trigonal Fe2Co3Al in P-3m1, transition: Curie / r²SCAN linear response, Monte Carlo / Curie point from linear-response theory: 1912 K
monoclinic Sr2NdRuO6 in P2_1/c, temperature: 1000 / self-consistent phonons (a learned potential corrected by r²SCAN, on DFT's structure as the potential relaxed it when warm) / static frequency of the softest supercell mode at 1000 K from SCPH with an r2SCAN-corrected MLIP: 44 cm^-1 / static-limit frequency of the lowest-lying mode that doubles the unit cell, from SCPH at 1000 K with a machine-learned potential corrected to the r2SCAN level: 44 cm^-1 / static SCPH frequency of the lowest zone-center optical mode at 1000 K using an r2SCAN-corrected MLIP: 62 cm^-1 / lowest optical ω_static(Γ), if polar (SCPH, 1000 K, r2SCAN-corrected MLP): 62 cm^-1 / lattice anharmonicity σ for thermal plus zero-point displacements at 1000 K by SCPH with an r2SCAN-corrected machine-learning force field: 0.38 / mean atomic volume at 1000 K by SCPH with an r²SCAN-corrected machine-learned force field: 14.84 Å³/atom
monoclinic ScZr5N6 in C2/m / a learned potential, quasi-harmonic to first order, on a structure that the potential relaxed and DFT didn't / α_L (directional avg., 300 K, ML potential): 6.0 ppm/K / mean α_L (ML potential, 300–1000 K): 7.1 ppm/K / thermodynamic Grüneisen parameter at 300 K computed with a machine-learned interatomic potential: 1.72 / α_V K_T (300 K, ML potential): 4.65 MPa/K
rhombohedral MgHgSeS in R3m / r²SCAN+rVV10 / total magnetic moment per atom: 0.00 Bohr magnetons per atom
rhombohedral Mg2Sc3CrS8 in R-3m, (01-12)-oriented surface / DFT (r2SCAN) / surface energy γ: 0.64 J m⁻²
cubic potassium hexafluorosilicate in Fm-3m / diffusion Monte Carlo on cohesion (with LDA's fixed nodes, against r²SCAN) / cohesive energy correction ΔE_coh from diffusion quantum Monte Carlo: 0.02 eV per atom
trigonal discandium carbide in P-3m1, (01-13)-oriented surface / DFT (r2SCAN) / surface energy γ: 1.20 J m⁻²
orthorhombic YInTe3 in Cmc2_1 / AMSET (on r²SCAN's bands) / electron mobility in the cell: 63.8 cm² V⁻¹ s⁻¹ / hole mobility (μ_h) of the cell's absorber: 68.4 cm² V⁻¹ s⁻¹